Computed values

At the PET-MAD-S 1.6 (machine-learned potential) level, neutral Y(Sc) in Y₂Sc₂Ge₂N in I4/mmm, tetragonal (vs. pure elements, 35 atoms/cell) shows an E_f of 0.77 eV.